Calculated properties

r2SCAN gives cubic Ba2RuZnO6 (Fm-3m, cubic) (remark: not the ground state; without LO-TO splitting) an ω_max(Γ) of 715 cm-1. r2SCAN gives tetragonal Bi2O2Se (I4/mmm, tetragonal) (shear strain of +1.5% between the [001] and [110] directions) (remark: without LO-TO splitting) an ω_max(Γ) of 434 cm-1. r2SCAN predicts that rhombohedral Y2Sc2AlN5 (R3m, rhombohedral) (remark: without LO-TO splitting) has an ω_max(Γ) of 666 cm-1. r2SCAN gives AlB2-type ScB2 (remark: without LO-TO splitting) an ω_max(Γ) of 756 cm-1. r2SCAN predicts that tetragonal Ta8Al (I4/mmm, tetragonal) (+0.5% (001) biaxial strain) (remark: without LO-TO splitting) has an ω_max(Γ) of 305 cm-1. HISS predicts that TaMo5 (Cmmm) (remark: without LO-TO splitting) has an ω_max(Γ) of 305 cm-1. PBEsol gives AgMn2InTe4 (I-42m) (remark: without LO-TO splitting) an ω_max(Γ) of 202 cm-1. HISS gives monoclinic CaCoS2O8 (C2/m, monoclinic) (remark: without LO-TO splitting) an ω_max(Γ) of 1311 cm-1. PBEsol gives Y2ScAlO6 (R-3) (remark: without LO-TO splitting) an ω_max(Γ) of 713 cm-1. HSE06 gives trigonal ordered Mg0.125Cd0.875S0.125Se0.875 (P3m1, trigonal) (-1% (0001) biaxial strain) (remark: without LO-TO splitting) an ω_max(Γ) of 309 cm-1. MACE-MPA-0+D3(BJ) (machine-learned potential) gives trigonal YBiO2S (P3m1, trigonal) (remark: without LO-TO splitting) an ω_max(Γ) of 449 cm-1. PBEsol gives orthorhombic V9Ti2Re (Cmmm, orthorhombic) (+1% (010) biaxial strain) (remark: without LO-TO splitting) an ω_max(Γ) of 269 cm-1. PBEsol predicts that tetragonal MgNi2In (P4/mmm, tetragonal) (remark: without LO-TO splitting) has an ω_max(Γ) of 300 cm-1. r²SCAN+D3(BJ)-ATM gives Ca3Ta2O8 (C2/m) (remark: without LO-TO splitting) an ω_max(Γ) of 908 cm-1. BEEF-vdW predicts that cubic TiRhCuAl (F-43m, cubic) (remark: without LO-TO splitting) has an ω_max(Γ) of 284 cm-1. PET-OMat-S (machine-learned potential) gives trigonal SrCu2F6 (P-31m, trigonal) (fixed SrNi2F6 cell) (remark: without LO-TO splitting) an ω_max(Γ) of 417 cm-1. HSE06 predicts that rock-salt InTe (+1.2% (111) biaxial strain) (remark: doubtful: the k-mesh, or the interpolation on it, may be too coarse; without LO-TO splitting) has an ω_max(Γ) of 79 cm-1. PBEsol gives monoclinic GeSbAs2 (Cm, monoclinic) (remark: without LO-TO splitting) an ω_max(Γ) of 204 cm-1. MACE-MPA-0 (machine-learned potential) predicts that YNi3Ag2 (P6/mmm) (remark: without LO-TO splitting) has an ω_max(Γ) of 246 cm-1. HSE06 gives monoclinic SnSi5 (C2/m, monoclinic) (remark: without LO-TO splitting) an ω_max(Γ) of 509 cm-1. PET-MAD-S 1.6 (machine-learned potential) predicts that tetragonal Ba2AgCu (P4/mmm, tetragonal) (remark: without LO-TO splitting) has an ω_max(Γ) of 98 cm-1. PBEsol predicts that monoclinic CuNbO3 (C2/m, monoclinic) (+2% (001) biaxial strain) (remark: without LO-TO splitting) has an ω_max(Γ) of 886 cm-1. r2SCAN predicts that orthorhombic AgAlSTe (I2_12_12_1, orthorhombic) (remark: without LO-TO splitting) has an ω_max(Γ) of 415 cm-1. r²SCAN+D3(BJ) predicts that trigonal ZrPt2S2Se4 (P3m1, trigonal) (remark: without LO-TO splitting) has an ω_max(Γ) of 329 cm-1. PBEsol gives rhombohedral Y2MoAl3 (R-3m, rhombohedral) (remark: without LO-TO splitting) an ω_max(Γ) of 371 cm-1. optB88-vdW predicts that trigonal ordered TiSSe0.5Te0.5 (P3m1, trigonal) (fixed Zr2S2SeTe cell) (remark: without LO-TO splitting) has an ω_max(Γ) of 285 cm-1. PBEsol predicts that tetragonal Rh4Fe (I4/m, tetragonal) (remark: not the ground state; without LO-TO splitting) has an ω_max(Γ) of 235 cm-1. PBEsol predicts that trigonal RbMgBiBr6 (P312, trigonal) (remark: without LO-TO splitting) has an ω_max(Γ) of 241 cm-1. SevenNet-l3i5 (machine-learned potential) predicts that rhombohedral MgLu2CoO6 (R-3, rhombohedral) (remark: without LO-TO splitting) has an ω_max(Γ) of 612 cm-1. PBEsol gives rhombohedral NaIrSe2 (R-3m, rhombohedral) (remark: without LO-TO splitting) an ω_max(Γ) of 220 cm-1. HISS gives tetragonal SrPdAl3 (I4mm, tetragonal) (shear strain of +2.25% between the [001] and [110] directions) (remark: without LO-TO splitting) an ω_max(Γ) of 292 cm-1. r2SCAN predicts that monoclinic Zr2NiSn (P2_1/m, monoclinic) (remark: without LO-TO splitting) has an ω_max(Γ) of 219 cm-1.